Calculated properties

CrHP₂O₇·7H₂O in No. 2 / HSE06 / sizes of the largest moments within atomic spheres (Cr) 2.45 μB
AcRuSiH in P4/nmm / r²SCAN / nearest neighbours (Ru–Si) 2.38 Å / nearest neighbours (Ac–H) 2.58 Å
Ca3La3Au4 in Amm2 / r²SCAN / interband ε2 (3 eV) 3.3 / interband ε2 (5 eV) 6.7
TlRbS₄ in No. 1 / r2SCAN+rVV10 / field gradient Vzz (Rb) 1.52 ×10²¹ V/m² / field gradient's asymmetry (Rb) 0.63 / quadrupole coupling size (Rb) 4.92 MHz / highest NQR line (Rb) 2.62 MHz / field gradient Vzz (Tl) 22.4 ×10²¹ V/m² / field gradient's asymmetry (Tl) 0.65
AlIn₂Sb₃ in No. 119 / r2SCAN+rVV10 / bulk over shear modulus 1.97 / longitudinal sound speed 3.98 km/s / transverse sound speed 2.19 km/s / mean sound speed 2.44 km/s / Debye temperature 227 K / minimum lattice thermal conductivity 0.45 W/(m K)
Pt₄PdCo in No. 123 / r²SCAN / states at Fermi level with spin-orbit coupling 1.20 per eV per atom
Y4NiAg3 in P4/mmm / r²SCAN / interband ε2 (3 eV) 6.0 / interband ε2 (5 eV) 6.7
pre-perovskite PbTiO3 in I4/m / r2SCAN shifted to the HSE06 gap / refractive index at 589 nm (across c) 2.36 / refractive index at 589 nm (along c) 2.31; vs lab value: PbTiO3 (P4mm): refractive index = 2.5637 (at 1152 nm, in the basal plane, 298 K), refractive index = 2.6594 (at 632.8 nm, along c, 298 K)
AgFrF₅ in No. 71 / r²SCAN / largest spin moment within a sphere 0.11 μB
Rb2Tm2NpS6 in C2/m / r2SCAN+rVV10 / electrons per atom (filled shells, Rb 4p) 6.0 / band centre from the valence band top (filled shells, Rb 4p) -10.41 eV / electrons per atom (filled shells, Tm 5d) 1.8 / electrons per atom (filled shells, Np 6d) 2.3 / electrons per atom (filled shells, Np 5f) 3.9 / band centre from the valence band top (filled shells, Np 5f) -0.52 eV
CuLaSi₂ in No. 63 / r²SCAN / absorption of a small sphere in water (400 to 700 nm) 15 μm²/μm³ / absorption of a small sphere in water (700 to 1350 nm) 4.7 μm²/μm³
IrGd₂LiO₆ in No. 14 / r²SCAN / field gradient Vzz (Li) 0.10 ×10²¹ V/m² / field gradient's asymmetry (Li) 0.83 / quadrupole coupling size (Li) 0.096 MHz / highest NQR line (Li) 0.053 MHz / field gradient Vzz (Gd) -14.1 ×10²¹ V/m² / field gradient's asymmetry (Gd) 0.42
KCaCu2Cl6 in P-1 / r2SCAN+U+rVV10 / energy of formation -1.56 eV/atom
NaH₃SSe in No. 12 / r2SCAN+rVV10 shifted to the HSE06 gap / onset of direct absorption at 1 per μm 4.12 eV / computed onset above band gap 0.05 eV / onset of direct absorption at 10 per μm 4.80 eV / direct absorption at 589 nm 0.00 per μm / efficiency of an ideal solar cell 0.5 μm thick by direct absorption 0.0 %
HfZrRhIr in F-43m / r²SCAN / reflectance (450 nm) 33 % / reflectance (550 nm) 31 % / reflectance (633 nm) 52 % / reflectance (650 nm) 57 %
Fe₂LaGeC in No. 63 / r²SCAN / volume 16.0 Å³/atom